DFT results

| crystal | symmetry | case | method | γ_surf [J m⁻²] |
|---|---|---|---|---|
| (010) orthorhombic Ti3Ru surface | Cmcm | 17.7 Å thick | SevenNet-0 (machine-learned potential) | 1.69 |